Calculated properties

* initially bare β-Si3N4(10-10), after replacing 0.8 N per nm² by 3 Br each, 1.32 nm² cell: r2SCAN+rVV10 (remark: a rebuilt layer, which a real surface needn't reach) mean Bader charge (added Br bonded to 1 Si) -0.72 e, mean Br-Si bond length (added Br bonded to 1 Si) 2.203 Å
* 0.9 HF nm⁻² on initially bare 4H-SiC(112̄0), lateral cell area of 1.07 nm²: r2SCAN+rVV10 mean Bader charge (added H bonded to 1 C) 0.05 e, mean H-C bond length (added H bonded to 1 C) 1.098 Å
* anatase TiO₂(001) with 1.6 HF per nm² adsorbed on the clean surface, lateral cell area of 1.28 nm²: r2SCAN+rVV10 (remark: a rebuilt layer, which a real surface needn't reach; the starting surface has a lower form) mean Bader charge (added H bonded to 1 O) 0.66 e, mean H-O bond length (added H bonded to 1 O) 0.977 Å
* GaN(0001) with 75% of the surface Ga atoms terminated by NH₂ and 25% by NH₃, after replacement of 2.9 NH₂/nm² with Br, lateral cell area of 1.05 nm²: r2SCAN+rVV10 (remark: a rebuilt layer, which a real surface needn't reach; the polar slab has an unscreened field) mean Bader charge (added Br bonded to 1 Ga) -0.60 e, mean Br-Ga bond length (added Br bonded to 1 Ga) 2.389 Å
* (2×1)-reconstructed Ge(100) carrying one H on every dimer atom and 4.7 adsorbed HCl/nm², lateral cell area of 1.28 nm²: r2SCAN+rVV10 (remark: a rebuilt layer, which a real surface needn't reach) mean Bader charge (added Cl bonded to 1 Ge) -0.56 e, mean Cl-Ge bond length (added Cl bonded to 1 Ge) 2.177 Å
* initially bare rutile SnO2(110), after replacing 0.8 O per nm² by S, 1.29 nm² cell: r2SCAN+rVV10 (remark: sensitive to the slab's thickness) mean Bader charge (added S bonded to 2 Sn) -0.86 e, mean S-Sn bond length (added S bonded to 2 Sn) 2.408 Å
* initially bare tetragonal SrTiO3(001), TiO2-ended, after adsorbing 5.0 HCl per nm², 1.21 nm² cell: r2SCAN+rVV10 (remark: a rebuilt layer, which a real surface needn't reach) mean Bader charge (added H bonded to 1 O) 0.62 e, mean H-O bond length (added H bonded to 1 O) 0.976 Å
* AlN(101̄0) with one OH on each top Al and one H on each top N, after adsorption of 8.6 HCl per nm², lateral cell area of 0.93 nm²: r2SCAN+rVV10 (remark: a rebuilt layer, which a real surface needn't reach; the starting surface has a lower form) mean Bader charge (added H bonded to 1 N) 0.48 e, mean H-N bond length (added H bonded to 1 N) 1.035 Å
* initially bare Al(100), after adsorbing 6.3 S per nm², 1.27 nm² cell: r2SCAN+rVV10 (remark: a rebuilt layer, which a real surface needn't reach) mean Bader charge (added S bonded to 3 Al) -1.60 e, mean S-Al bond length (added S bonded to 3 Al) 2.325 Å
* O adsorbed on clean GaAs(110), coverage 26.6 nm⁻², lateral cell area of 1.35 nm²: r2SCAN+rVV10 (remark: a rebuilt layer, which a real surface needn't reach) mean Bader charge (added O bonded to 1 As and 1 Ga, with at least one of those over 0.6 Å above it) -1.26 e, mean O-As bond length (added O bonded to 1 As and 1 Ga, with at least one of those over 0.6 Å above it) 1.763 Å, mean O-Ga bond length (added O bonded to 1 As and 1 Ga, with at least one of those over 0.6 Å above it) 1.825 Å
* initially bare amorphous InGaZnO₄ surface at an adsorbed HBr coverage of 7.7 nm⁻², lateral cell area of 1.16 nm²: r2SCAN+rVV10 (remark: a rebuilt layer, which a real surface needn't reach; one patch of a glass that a learned potential made) mean Bader charge (added Br bonded to 1 In) -0.53 e, mean Br-In bond length (added Br bonded to 1 In) 2.517 Å
* bare ZrO₂(001) (monoclinic, rearranged, 8.4 HF adsorbed per nm²), lateral cell area of 1.07 nm²: r2SCAN+rVV10 (remark: a rebuilt layer, which a real surface needn't reach) mean Bader charge (added F bonded to 2 Zr) -0.77 e, mean F-Zr bond length (added F bonded to 2 Zr) 2.149 Å
* initially clean α-Al₂O₃(11̄02) surface after adsorption of 0.8 HBr molecules per nm², lateral cell area of 1.22 nm²: r2SCAN+rVV10 mean Bader charge (added Br bonded to 1 Al) -0.79 e, mean Br-Al bond length (added Br bonded to 1 Al) 2.404 Å
* F-adsorbed Ir(100) (θ = 20.4 F/nm², initially adsorbate-free surface), lateral cell area of 1.18 nm²: r2SCAN+rVV10 (remark: a rebuilt layer, which a real surface needn't reach) mean Bader charge (added F bonded to 2 Ir) -0.55 e, mean F-Ir bond length (added F bonded to 2 Ir) 2.069 Å
* hydroxylated MgO(111) surface (13.1 bridging OH per nm²) after adsorption of 6.6 HCl per nm², lateral cell area of 0.92 nm²: r2SCAN+rVV10 (remark: a rebuilt layer, which a real surface needn't reach) mean Bader charge (added Cl bonded to 1 Mg) -0.83 e, mean Cl-Mg bond length (added Cl bonded to 1 Mg) 2.308 Å
* initially bare hexagonal La₂O₃(0001) after adsorption of 7.5 HBr per nm², lateral cell area of 1.20 nm²: r2SCAN+rVV10 (remark: a rebuilt layer, which a real surface needn't reach) mean Bader charge (added Br bonded to 3 La) -0.73 e, mean Br-La bond length (added Br bonded to 3 La) 3.171 Å